MnAuSn2 (P-3m1) | r2SCAN meta-GGA | nearest-neighbour Mn–Au distance 2.71 Å | nearest-neighbour Au–Sn distance 2.84 Å
In2Pd2Sr (P4/nmm, No. 129) | r2SCAN meta-GGA | nearest-neighbour Pd–In distance 2.65 Å | nearest-neighbour Sr–Pd distance 3.42 Å
CuIr2Zr (P4/mmm, No. 123) | r2SCAN meta-GGA | nearest-neighbour Ir–Cu distance 2.75 Å | nearest-neighbour Zr–Ir distance 2.75 Å
GaCo3Sc2 (R-3m, No. 166) | r2SCAN meta-GGA | distance between nearest cobalt atoms 2.46 Å | nearest-neighbour Co–Ga distance 2.52 Å | nearest-neighbour Sc–Co distance 2.87 Å
NiNbY (Pmmn, No. 59) | r2SCAN meta-GGA | nearest-neighbour Nb–Ni distance 2.55 Å | nearest-neighbour Y–Ni distance 2.83 Å
RhZr4N2 (Cmcm, No. 63) | r2SCAN meta-GGA | nearest-neighbour Zr–N distance 2.27 Å | nearest-neighbour Zr–Rh distance 2.62 Å
IrRhCaSi2 (I-4m2, No. 119) | r2SCAN meta-GGA | nearest-neighbour Ir–Si distance 2.38 Å | nearest-neighbour Rh–Si distance 2.38 Å | nearest-neighbour Ca–Si distance 3.15 Å
SrMgCu (P-62m) | r2SCAN meta-GGA | nearest-neighbour Mg–Cu distance 2.83 Å | nearest-neighbour Sr–Cu distance 3.21 Å